Calculations on CuInClBr in Amm2 with TPSS yield an electron effective mass of 0.36 m_e.